Calculated properties

1. Nb₅Ta₃C₆Si₂ (P3m1, trigonal), W-for-Ta substitution (WTa) (site 3 of 3), 16.7% W-doped: GGA-PBEsol density of states N(E) averaged over approximately EF ± 0.4 eV 0.413 states/eV per atom
2. Sc2Te3 (P-1), Bi substituting for Te (site 1 of 6), 1 in 24: HSE calculated HOMO-LUMO energy gap ΔEHL 0.000 eV
3. foordite SnNb₂O₆: r²SCAN enthalpy of formation -2.59 eV per atom
4. tantalum vanadium molybdenum carbide Ta₂VMoC₂ (P3m1, trigonal): r2SCAN+SOC density of states N(E) averaged over approximately EF ± 0.4 eV 0.399 states/eV per atom
5. Au8Ag3Ga2 (Cmmm), neutral Ag vacancy (12-fold site), 26-atom cell, from the pure elements: HSE (remark: doubtful: it includes the strain energy of another functional's geometry) E_f 0.56 eV
6. Zr-Ag-In compound Zr₂AgIn (P4/mmm, tetragonal): PET-MAD-S 1.6 (machine-learned potential) G_VRH 34.64 GPa, E_Hill 92.58 GPa, c11 120.6 GPa, c12 78.83 GPa, c13 82.50 GPa, c33 119.9 GPa
7. Al₂SbP (I4̄2d, tetragonal): HSE12s (remark: doubtful: it includes the strain energy of another functional's geometry) alloy formation enthalpy from the P42/mnm parent compounds AlP and AlSb 76.81 meV atom⁻¹
8. Ir-In-Al compound Ir₃InAl₂ (P4/mmm, tetragonal), neutral N interstitial (Nᵢ), supercell of 24 atoms: DFT-LDA density of states N(E) averaged over approximately EF ± 0.4 eV 0.285 states/eV per atom
9. Zr₂CSi (Pmn2₁, orthorhombic), (100) surface, d_slab = 4.8 Å: r²SCAN (remark: doubtful: it includes the strain energy of another functional's geometry) γ_surf 1.86 J/m²
10. Sn₂HfS₄Se₂ (C2/m, monoclinic), 2D form, 1-layer slab: rVV10 electron affinity (EA) 5.78 eV
11. Mo-Pt-Cu compound MoPt₅Cu₄ (P4/mmm, tetragonal), (110) surface, d_slab = 5.8 Å: HSE calculated band gap Eg 0.00 eV
12. Sc5BiTe4 (C2/m), P substituting for Te (site 1 of 2), 1 in 12: HSE density of states N(E) averaged over approximately EF ± 0.4 eV 0.436 states/eV per atom
13. Sc6Te3SeS2 (C2/m), (010) surface, 17.4 Å film: HSE12s E_vac − EF 3.08 eV
14. barium titanium vanadium oxide BaTiV₂O₈ (C2/m, monoclinic), (110) surface, d_slab = 4.7 Å: HISS+SOC ionization potential 9.39 eV
15. Ge₂C (I4₁/amd, tetragonal), (110) surface, d_slab = 11.0 Å: GGA-PBEsol density of states N(E) averaged over approximately EF ± 0.2 eV 0.295 states/eV per atom
16. copper zinc rhodium oxide CuZnRhO₄ (Imma, orthorhombic), Au-for-Zn substitution (AuZn), 1 in every 4 substituted: optPBE-vdW density of states N(E) averaged over approximately EF ± 0.4 eV 0.652 states/eV per atom
17. MAX-phase GaTa₂C, Pb-for-Ta substitution (PbTa), 1 in every 16 substituted: rev-vdW-DF2 density of states N(E) averaged over approximately EF ± 0.4 eV 0.381 states/eV per atom
18. hafnium nickel germanide Hf₄NiGe₄ (C2/m, monoclinic), W-for-Hf substitution (WHf) (14-fold site), 1 in every 12 substituted: SG4 (remark: doubtful: it includes the strain energy of another functional's geometry) substitution energy 2.25 eV
19. calcium tantalum nitride Ca₃TaN₃ (Cmcm, orthorhombic), (001) surface, d_slab = 12.7 Å: BLYP ionization potential 2.07 eV
20. RuRh7 (Fm-3m), neutral Ru-on-Rh antisite (next to 12 Rh), 32-atom cell: r²SCAN average nearest-neighbor outward relaxation at the defect site -0.013 angstrom, max. displacement of host atoms 0.013 angstrom
21. Cd₃PbSe₃Te (Pmm2, orthorhombic), Sb-for-Te substitution (SbTe), 1 in every 4 substituted: GGA-PBEsol substitution energy 1.55 eV
22. ZrNbNO3 (P21), (100) surface, 5.0 Å film: WC calculated minimum vertical band gap 2.520 eV
23. Mg-Pd-Ag compound Mg₄Pd₂Ag₃ (P3̄m1, trigonal): r2SCAN+D3(BJ)-ATM calculated band gap Eg 0.00 eV
24. SrGe₂IBr₅ (Cm, monoclinic): PET-MAD-S 1.6 (machine-learned potential) (remark: doubtful: it includes the strain energy of another functional's geometry) alloy formation enthalpy from the C2/m parent compounds SrGe₂Br₆ and SrGe₂I₆ 0.419 meV atom⁻¹
25. Y₂Se₃ (yttrium sesquiselenide) (Fddd, orthorhombic): GGA-PBEsol volume 27.9 Å³ per atom
26. yttrium gold aluminum silicide Y₃AuAl₃Si₂ (P6̄2m, hexagonal), (101̄0) surface, d_slab = 17.9 Å: mBEEF (remark: doubtful: it includes the strain energy of another functional's geometry) γ_surf 1.00 J/m²
27. CuBiSeTe (R-3m), sheet, 2 layers: rev-vdW-DF2 ionization potential 5.17 eV
28. MnGaSi (I4/mmm), (101) surface, 8.7 Å film: r2SCAN+rVV10 (remark: doubtful) magnetization M 0.35 Bohr magnetons per atom
29. Mo-W-Ir-Ni compound Mo₃W₃Ir₄Ni₂ (Imm2, orthorhombic): GGA-PBEsol volume 14.2 Å³ per atom
30. Sb₆Se₂Te₇ (P1, triclinic): rVV10 length of lattice vector a 4.330 angstrom, cell parameter along the b axis 10.43 angstrom, c 11.46 angstrom
31. RbNa4I5 (C2/m), (100) surface, 13.4 Å film: HSE calculated minimum vertical band gap 4.210 eV
32. cesium lead palladium chloride Cs₂PbPdCl₆ (Fm3̄m, cubic), Cu-for-Pd substitution (CuPd), 1 in every 4 substituted: GGA-PBEsol (remark: doubtful) substitution energy -0.48 eV